Computed values

zinc-blende aluminum arsenide, +1.5% biaxial strain in the (110) plane, other dimensions held by CHGNet 0.3.0 (machine-learned potential) → strain energy E<sub>s</sub> 4.333 meV atom⁻¹, ⟨σ<sub>∥</sub>⟩ (tension positive) 1.918 GPa
hexagonal tungsten carbide, +0.75% biaxial strain in the (10-10) plane by CHGNet 0.3.0 (machine-learned potential) → strain energy E<sub>s</sub> 1.654 meV atom⁻¹, ⟨σ<sub>∥</sub>⟩ (tension positive) 3.562 GPa
low quartz (silica), -1.2% biaxial strain in the (0001) plane by DFT-PBEsol → strain energy E<sub>s</sub> 1.329 meV atom⁻¹, ⟨σ<sub>∥</sub>⟩ (tension positive) -0.987 GPa
marcasite iron disulfide, +3% uniaxial strain along [001], other dimensions held by DFT-PBEsol → strain energy E<sub>s</sub> 11.47 meV atom⁻¹, uniaxial stress (tension positive) 9.431 GPa